Crystal; Symmetry; System; Theory; Result
MgAsP; C222; -; AK13; median optical transition energy 5.085 eV
SNF; P-421c; -; SOGGA11; median optical transition energy 8.288 eV
CsInBiH; P3m1; -; r2SCAN; median optical transition energy 2.491 eV
BeHgCdS3; Imm2; in the BeHgZnS3 lattice; PBEsol; median optical transition energy 5.654 eV
MgCdAgInS4; Cm; +1.8% shear deformation between [001] and [010]; MS0; median optical transition energy 6.210 eV
CO2; P4_2/mnm; pressurized to 2 GPa; rev-vdW-DF2; median optical transition energy 9.016 eV
2H-YCuO2; P6_3/mmc; (0001) in-plane biaxial strain of -3%; G0W0+BSE; median optical transition energy 6.025 eV
Ca2Ga2O5; Ima2; uniaxial strain ε = -2.4% along [010]; PBEsol; "median optical transition energy 8.783 eV; strain energy 3.837 meV/atom; longitudinal stress in uniaxial tension (+) or compression (−) -4.067 GPa"
H2Ca2O3; P-3m1; uniaxial strain ε = +0.8% along [11-20]; r²SCAN+rVV10; "median optical transition energy 10.41 eV; strain energy 0.195 meV/atom; longitudinal stress in uniaxial tension (+) or compression (−) 0.947 GPa"
CaSbO3; R-3; -; PBEsol; median optical transition energy 5.692 eV
NaCaP; F-43m; -; HSE06+BSE; median optical transition energy 4.125 eV
BeCaO2; I-42d; (001) in-plane biaxial strain of +1.5%; revTPSS; "median optical transition energy 9.179 eV; strain energy 3.606 meV/atom; mean in-plane stress (negative in compression) 3.944 GPa"
ScCuS2O8; C2/m; -; TASK; median optical transition energy 12.46 eV
MgTiN2; I4_1/amd; -; r2SCAN; median optical transition energy 3.894 eV
PbS; Cmcm; -; RS-DDH; median optical transition energy 3.694 eV
β-GaSe; P6_3/mmc; uniaxial strain ε = -0.5% along [0001]; LDA; median optical transition energy 4.447 eV